Computed values

Task: estimate the GGA-PBE result for Na3CoO3 (P-1).
Answer: formation energy -1.27 eV/atom

Q: What does r2SCAN meta-GGA give for Sc3P2 (Pnma)?
A: The formation energy is -1.43 eV/atom.

Task: estimate the r2SCAN meta-GGA result for LiCo4Se4 (Pmm2).
Answer: formation energy -0.37 eV/atom

Task: estimate the r2SCANh result for BiTh2ON (I-4m2).
Answer: formation energy -2.42 eV/atom

Task: estimate the r2SCAN+U result for RbCrF4 (P4/mbm).
Answer: formation energy -3.11 eV/atom

Task: estimate the r2SCAN meta-GGA result for BaNd2MgO5 (Immm).
Answer: formation energy -3.32 eV/atom

Q: What does r2SCAN+rVV10 give for BaOs2P2 (I4/mmm)?
A: The formation energy is -0.79 eV/atom.

Task: estimate the r2SCAN meta-GGA result for SiO2N (R3).
Answer: formation energy -2.25 eV/atom